Calculated properties

Within DFT-r2SCAN, K2LiCrF6 [P4/mmm] is found to have a magnetization μ_0M (r2SCAN) of 0.00 T.